Calculated properties

* Au4Y3 [#148], V(Y)⁰ center, supercell size: 28 atoms: r²SCAN mean outward shift of the defect site's first shell of neighbours -0.128 Å, largest shift of a host atom 1.369 Å
* Al6MoTi [#12], V(Al)⁰ center (next to 8 Al, 2 Mo and 2 Ti), supercell size: 24 atoms: r²SCAN mean outward shift of the defect site's first shell of neighbours -0.019 Å, largest shift of a host atom 0.097 Å
* In2AlP3 [P-3m1], neutral P vacancy (next to 6 In), 24-atom cell: GGA-PBE mean outward shift of the defect site's first shell of neighbours 0.099 Å, largest shift of a host atom 0.099 Å
* GeSiC [#156], C(Ge)⁰ center (next to 4 C), supercell size: 24 atoms: GGA-PBEsol mean outward shift of the defect site's first shell of neighbours -0.374 Å, largest shift of a host atom 0.395 Å
* ordered In0.5Al1.5O3 [#146], V(O)⁰ center (4-fold site), supercell size: 40 atoms: r²SCAN mean outward shift of the defect site's first shell of neighbours -0.053 Å, largest shift of a host atom 0.515 Å
* Sr3SeTe2 [#187], V(Sr)⁰ center (next to 6 Te), supercell size: 24 atoms: r²SCAN mean outward shift of the defect site's first shell of neighbours 0.016 Å, largest shift of a host atom 0.027 Å
* AlYO3 [#146], Al(Y)⁰ center (site 1 of 2), supercell size: 40 atoms: GGA-PBE mean outward shift of the defect site's first shell of neighbours -0.199 Å, largest shift of a host atom 0.240 Å
* Ba2CoWO6 [Fm-3m], neutral O vacancy, 30-atom cell: GGA-PBEsol mean outward shift of the defect site's first shell of neighbours 0.108 Å, largest shift of a host atom 0.167 Å
* Mg6S2Se3Te [#156], V(Se)⁰ center (site 3 of 3), supercell size: 48 atoms: r²SCAN mean outward shift of the defect site's first shell of neighbours -0.225 Å, largest shift of a host atom 0.311 Å
* ordered In0.5Ga0.5P [#156], V(Ga)⁰ center, supercell size: 36 atoms: GGA-PBEsol mean outward shift of the defect site's first shell of neighbours -0.174 Å, largest shift of a host atom 0.521 Å
* InScYN3 [#156], V(In)⁰ center, supercell size: 24 atoms: GGA-PBEsol mean outward shift of the defect site's first shell of neighbours 0.118 Å, largest shift of a host atom 0.130 Å
* W2Ta2CN3 [#35], W(Ta)⁰ center, supercell size: 32 atoms: LDA mean outward shift of the defect site's first shell of neighbours -0.015 Å, largest shift of a host atom 0.022 Å
* WNbTe4 [#187], Nb(Te)⁰ center (next to 3 W), supercell size: 24 atoms: rev-vdW-DF2 mean outward shift of the defect site's first shell of neighbours -0.179 Å, largest shift of a host atom 0.183 Å
* open-framework Si (Si24), V(Si)⁰ center (site 1 of 3), supercell size: 36 atoms: GGA-PBE mean outward shift of the defect site's first shell of neighbours -0.152 Å, largest shift of a host atom 0.408 Å
* alpha-CsCl, V(Cs)⁰ center, supercell size: 32 atoms: r²SCAN mean outward shift of the defect site's first shell of neighbours 0.121 Å, largest shift of a host atom 0.227 Å
* Al3PAs2 [#44], V(Al)⁰ center (next to 3 As and 1 P), supercell size: 54 atoms: r²SCAN mean outward shift of the defect site's first shell of neighbours -0.036 Å, largest shift of a host atom 0.068 Å
* GeSi2N4 [#11], Ge(Si)⁰ center (site 1 of 2), supercell size: 28 atoms: GGA-PBE mean outward shift of the defect site's first shell of neighbours 0.079 Å, largest shift of a host atom 0.085 Å
* SnSSe [#74], Sn(Se)⁰ center, supercell size: 24 atoms: r²SCAN mean outward shift of the defect site's first shell of neighbours 0.004 Å, largest shift of a host atom 0.525 Å
* CoTiZrSi2 [#119], Si(Ti)⁰ center, supercell size: 25 atoms: GGA-PBEsol mean outward shift of the defect site's first shell of neighbours -0.057 Å, largest shift of a host atom 0.088 Å
* rhombohedral AlLaO3 [#167], Al(La)⁰ center, supercell size: 40 atoms: GGA-PBEsol mean outward shift of the defect site's first shell of neighbours -0.071 Å, largest shift of a host atom 0.456 Å
* Cr2WP3 [#187], P(Cr)⁰ center, supercell size: 24 atoms: GGA-PBEsol mean outward shift of the defect site's first shell of neighbours 0.051 Å, largest shift of a host atom 0.112 Å
* ordered Sn0.2Si0.8C [#160], V(Si)⁰ center (site 4 of 4), supercell size: 40 atoms: GGA-PBEsol mean outward shift of the defect site's first shell of neighbours 0.274 Å, largest shift of a host atom 0.325 Å
* ordered Hf0.75Ti0.25N [#221], Ti(Hf)⁰ center, supercell size: 32 atoms: r²SCAN mean outward shift of the defect site's first shell of neighbours -0.008 Å, largest shift of a host atom 0.051 Å
* Ba2OS [#166], V(O)⁰ center, supercell size: 28 atoms: GGA-PBEsol mean outward shift of the defect site's first shell of neighbours 0.178 Å, largest shift of a host atom 0.186 Å
* ordered Hf0.5Ti0.5O2 [#11], V(Hf)⁰ center, supercell size: 24 atoms: GGA-PBE mean outward shift of the defect site's first shell of neighbours 0.264 Å, largest shift of a host atom 0.514 Å
* ZrTi3O8 [Pm], neutral O vacancy (site 8 of 8), 24-atom cell: GGA-PBEsol mean outward shift of the defect site's first shell of neighbours 0.024 Å, largest shift of a host atom 0.214 Å
* TiHf2Se6 [#164], Ti(Hf)⁰ center, supercell size: 36 atoms: PBE+D3(BJ) mean outward shift of the defect site's first shell of neighbours -0.070 Å, largest shift of a host atom 0.074 Å
* SnPbSSe [#160], Sn(Se)⁰ center, supercell size: 28 atoms: GGA-PBE mean outward shift of the defect site's first shell of neighbours -0.023 Å, largest shift of a host atom 0.154 Å
* trigonal Se [#154], V(Se)⁰ center, supercell size: 27 atoms: PBE+D3(BJ) mean outward shift of the defect site's first shell of neighbours -0.230 Å, largest shift of a host atom 0.253 Å
* ordered In0.5Al0.5N [#156], V(N)⁰ center (next to 1 Al and 3 In), supercell size: 36 atoms: GGA-PBE mean outward shift of the defect site's first shell of neighbours -0.060 Å, largest shift of a host atom 0.246 Å
* ordered In0.5Ga0.5P0.5Sb0.5 [#25], V(Ga)⁰ center, supercell size: 32 atoms: GGA-PBEsol mean outward shift of the defect site's first shell of neighbours -0.304 Å, largest shift of a host atom 0.566 Å
* ordered Hf0.5Zr0.5C [#59], V(Hf)⁰ center, supercell size: 32 atoms: LDA mean outward shift of the defect site's first shell of neighbours 0.101 Å, largest shift of a host atom 0.108 Å